Simulation summary

[r²SCAN] calcium lanthanum copper oxide (CaLaCu2O5) (space group P4/mmm): mean Bader charge on calcium atoms = 1.57 e, mean Bader charge on lanthanum atoms = 2.17 e, mean Bader charge on copper atoms = 1.19 e, mean Bader charge on oxygen atoms = -1.23 e
[r²SCAN] Hf-Pd-Zn compound Hf2PdZn6 (space group P-3m1): mean Bader charge on hafnium atoms = 1.45 e, mean Bader charge on palladium atoms = -0.96 e, mean Bader charge on zinc atoms = -0.32 e
[r²SCAN] Sc3Au4Zn2Ga2 (space group P-3m1): mean Bader charge on scandium atoms = 1.65 e, mean Bader charge on gold atoms = -1.40 e, mean Bader charge on zinc atoms = 0.29 e, mean Bader charge on gallium atoms = 0.05 e
[r²SCAN] calcium platinum aluminum silicide (CaPt2AlSi) (space group I-4m2): mean Bader charge on calcium atoms = 1.45 e, mean Bader charge on platinum atoms = -2.21 e, mean Bader charge on aluminum atoms = 2.05 e, mean Bader charge on silicon atoms = 0.93 e
[r2SCAN+rVV10] C15H18ClNO (space group P-1): mean Bader charge on carbon atoms = 0.06 e, mean Bader charge on hydrogen atoms = 0.03 e, mean Bader charge on oxygen atoms = -0.74 e, mean Bader charge on nitrogen atoms = -0.56 e, mean Bader charge on chlorine atoms = -0.27 e
[r2SCAN+rVV10] potassium indium chloride (K2In3Cl8) (space group C2/m): mean Bader charge on potassium atoms = 0.87 e, mean Bader charge on indium atoms = 1.24 e, mean Bader charge on chlorine atoms = -0.68 e
[r2SCAN+rVV10] Al2Sn2Se5 (space group C2/m): mean Bader charge on aluminum atoms = 2.21 e, mean Bader charge on tin atoms = 0.97 e, mean Bader charge on selenium atoms = -1.27 e
[r²SCAN] Ni-Au-Zn compound Ni2Au8Zn (space group C2/m): mean Bader charge on nickel atoms = 0.37 e, mean Bader charge on gold atoms = -0.18 e, mean Bader charge on zinc atoms = 0.73 e
[r2SCAN+rVV10] Ba2GePo2S2 (space group P2_1/m): mean Bader charge on barium atoms = 1.45 e, mean Bader charge on germanium atoms = 0.77 e, mean Bader charge on polonium atoms = -0.71 e, mean Bader charge on sulfur atoms = -1.12 e
[r²SCAN] Y-Pd-Sn compound YPd6Sn (space group P4/mmm): mean Bader charge on yttrium atoms = 1.74 e, mean Bader charge on palladium atoms = -0.44 e, mean Bader charge on tin atoms = 0.88 e
[r²SCAN] nickel tantalum selenide (NiTa8Se8) (space group Pnma): mean Bader charge on nickel atoms = -1.45 e, mean Bader charge on tantalum atoms = 1.10 e, mean Bader charge on selenium atoms = -0.92 e
[r²SCAN] manganese aluminum boride (Mn2AlB2) (space group P4/mbm): mean Bader charge on manganese atoms = 0.07 e, mean Bader charge on aluminum atoms = 2.21 e, mean Bader charge on boron atoms = -1.18 e
[r²SCAN] CdFePa2O8 (space group I-4): mean Bader charge on cadmium atoms = 1.38 e, mean Bader charge on iron atoms = 1.87 e, mean Bader charge on protactinium atoms = 3.03 e, mean Bader charge on oxygen atoms = -1.16 e
[r2SCAN+U] Cu2Pd3O8 (space group C2/m): mean Bader charge on copper atoms = 1.27 e, mean Bader charge on palladium atoms = 1.49 e, mean Bader charge on oxygen atoms = -0.88 e
[r²SCAN] CaTiTaIr2 (space group I-4m2): mean Bader charge on calcium atoms = 1.42 e, mean Bader charge on titanium atoms = 1.42 e, mean Bader charge on tantalum atoms = 1.20 e, mean Bader charge on iridium atoms = -2.02 e
[r2SCAN+rVV10] thallium actinium chloride (TlAcCl4) (space group Pnma): mean Bader charge on thallium atoms = 0.76 e, mean Bader charge on actinium atoms = 2.27 e, mean Bader charge on chlorine atoms = -0.76 e
[r²SCAN] La-Sc-Mg compound La6ScMg5 (space group Cmmm): mean Bader charge on lanthanum atoms = 0.58 e, mean Bader charge on scandium atoms = -0.85 e, mean Bader charge on magnesium atoms = -0.53 e
[r2SCAN+rVV10] K2ErBiSe4 (space group P2/m): mean Bader charge on potassium atoms = 0.80 e, mean Bader charge on erbium atoms = 1.91 e, mean Bader charge on bismuth atoms = 1.21 e, mean Bader charge on selenium atoms = -1.18 e
[r2SCAN+rVV10] Ra2Ca2Sb2O (space group I4/mmm): mean Bader charge on radium atoms = 1.31 e, mean Bader charge on calcium atoms = 1.43 e, mean Bader charge on antimony atoms = -1.97 e, mean Bader charge on oxygen atoms = -1.55 e
[r2SCAN+U] rubidium iron fluoride (RbFeF4) (space group Pmmn): mean Bader charge on rubidium atoms = 0.92 e, mean Bader charge on iron atoms = 2.15 e, mean Bader charge on fluorine atoms = -0.77 e
[r2SCAN+rVV10] gallium iridium sulfide (GaIrS3) (space group P2_1/m): mean Bader charge on gallium atoms = 1.23 e, mean Bader charge on iridium atoms = 0.62 e, mean Bader charge on sulfur atoms = -0.62 e
[r²SCAN] PbGeO3 (space group R-3): mean Bader charge on lead atoms = 1.41 e, mean Bader charge on germanium atoms = 2.47 e, mean Bader charge on oxygen atoms = -1.29 e
[r²SCAN] Sr-Cu-Al compound Sr4Cu3Al (space group Pmm2): mean Bader charge on strontium atoms = 1.22 e, mean Bader charge on copper atoms = -1.41 e, mean Bader charge on aluminum atoms = -0.65 e
[r²SCAN] Ca2Sc2Ge2O (space group I4/mmm): mean Bader charge on calcium atoms = 1.39 e, mean Bader charge on scandium atoms = 1.60 e, mean Bader charge on germanium atoms = -2.23 e, mean Bader charge on oxygen atoms = -1.51 e
[r²SCAN] strontium palladium tin phosphide (Sr2Pd6SnP) (space group R-3m): mean Bader charge on strontium atoms = 1.46 e, mean Bader charge on palladium atoms = -0.52 e, mean Bader charge on tin atoms = 0.29 e, mean Bader charge on phosphorus atoms = -0.06 e
[r²SCAN] Nb-Ni-Cu compound NbNi6Cu (space group P-6m2): mean Bader charge on niobium atoms = 1.22 e, mean Bader charge on nickel atoms = -0.22 e, mean Bader charge on copper atoms = 0.12 e
[r²SCAN] Li2Sn3(P2O7)2 (space group P-1): mean Bader charge on lithium atoms = 0.91 e, mean Bader charge on tin atoms = 1.55 e, mean Bader charge on phosphorus atoms = 3.86 e, mean Bader charge on oxygen atoms = -1.57 e
[r²SCAN] lanthanum ruthenium aluminum silicide (La3RuAl3Si2) (space group P-62m): mean Bader charge on lanthanum atoms = 1.34 e, mean Bader charge on ruthenium atoms = -2.55 e, mean Bader charge on aluminum atoms = 0.73 e, mean Bader charge on silicon atoms = -1.82 e
[r²SCAN] Si (space group Pbam): mean Bader charge on silicon atoms = 0.00 e
[r2SCAN+rVV10] C8H11N3O3S (space group P-1): mean Bader charge on carbon atoms = 0.39 e, mean Bader charge on hydrogen atoms = 0.16 e, mean Bader charge on oxygen atoms = -1.34 e, mean Bader charge on nitrogen atoms = -1.37 e, mean Bader charge on sulfur atoms = 3.27 e
[r²SCAN] Pd-Rh-Sn compound Pd2RhSn (space group I-4m2): mean Bader charge on palladium atoms = -0.24 e, mean Bader charge on rhodium atoms = -0.34 e, mean Bader charge on tin atoms = 0.82 e
[r²SCAN] manganese palladium germanide (MnPd7Ge2) (space group I4/mmm): mean Bader charge on manganese atoms = 0.97 e, mean Bader charge on palladium atoms = -0.29 e, mean Bader charge on germanium atoms = 0.53 e